RuW₃CN₃ (P6̄m2, No. 187) by WC (remark: doubtful: it includes the strain energy of another functional's geometry) -> formation energy -0.09 eV per atom
NiAs-type TiAs (P63/mmc), at 6 GPa by vdW-DF3-opt1 -> electronic DOS in a window of about ±0.2 eV centered on the Fermi energy 0.776 states/eV per atom, Fermi velocity averaged over the Fermi surface 3.095 10⁵ m/s
CuTlTe₂ (I4̄2d, No. 122), on the lattice of CuInTe2 by LDA -> electronic DOS in a window of about ±0.2 eV centered on the Fermi energy 0.090 states/eV per atom
BaMgTiSe₄ (P4/nbm, No. 125) by r2SCAN+SOC -> formation energy -1.64 eV per atom
YSc₂In₂N₅ (Cm, No. 8) by DD-PBE0 -> calculated lowest direct bandgap 2.210 eV
Sr₃TaVO₈ (R3m, No. 160) by r2SCAN+D3(BJ)-ATM (remark: without LO-TO splitting) -> highest optical phonon frequency at Γ 933 cm-1
MoV2S4Se2 (P-3m1) by PBEsol+DMFT -> largest paramagnetic-state d-shell local moment at long times 0.570 Bohr magnetons, highest instantaneous on-site magnetic moment of the d electrons 1.903 Bohr magnetons, quasiparticle mass enhancement 1.484
Mg4STeSe2 (Amm2) by GGA-PBEsol -> static k value 7.5
Ti3Se2S4 (C2/m), at 4 GPa by HISS (remark: doubtful) -> calculated lowest direct bandgap 1.062 eV
TlGe2Sb (I-42d) by GGA-PBEsol -> formation energy 0.23 eV per atom
YGeS (P4/nmm, No. 129) by GGA-PBEsol -> a-axis lattice constant 3.735 angstrom, c 8.682 angstrom, theoretical density 5.308 g/cc, average nearest-neighbour interatomic distance 2.700 angstrom
MgTiGa2 (P4/mmm) by r²SCAN -> ρ0λ within the basal plane 16.04 10⁻¹⁶ Ω m², product of resistivity and electron mean free path along the c direction 14.11 10⁻¹⁶ Ω m²
CaScGa (P4/nmm) by GGA-PBEsol -> ρ0λ within the basal plane 30.47 10⁻¹⁶ Ω m², product of resistivity and electron mean free path along the c direction 59.63 10⁻¹⁶ Ω m², ν_VRH 0.307, longitudinal acoustic velocity (polycrystalline average) 4.524 km/s, vt (polycrystal) 2.387 km/s, θD^el 270.6 K
MgTiRhIn (F4̄3m, No. 216) by GGA-PBEsol (remark: doubtful) -> static k value 42.6
Sc₃Cu₂Zn (P4/mmm, No. 123), -0.5% uniaxial strain along [110] by rMS-RPBEl -> cell volume per atom 17.9 Å³/atom
Hg₄CdSeTe₄ (R3m, No. 160), +2.4% shear strain between [11-20] and [0001] by GGA-PBEsol -> wavenumber of the lowest-lying optical phonon at the Brillouin zone centre (negative if imaginary) 15.78 cm-1